1. InNb2Hf2 in I4/mmm: DFT-r2SCAN density 10.78 g/cm³, mean distance to the nearest neighbour 2.935 Å, lattice constant a 3.433 Å, lattice constant c 17.19 Å, mean distance from the In site to its 8 nearest neighbours 3.066 Å
2. ordered Mg0.25Hg0.75S in P-43m: WC calculated smallest direct gap 0.316 eV
3. WC-type MoC, under biaxial strain of -2% in the (0001) plane: PET-OMAD-S (machine-learned potential) (remark: without LO-TO splitting) highest zone-center phonon 609 cm⁻¹
4. ZnSbS3 in C2/m: optB86b-vdW (remark: doubtful: the gap is so narrow that the bands may be inverted) hole mass (harmonic mean over directions) 0.654 m_e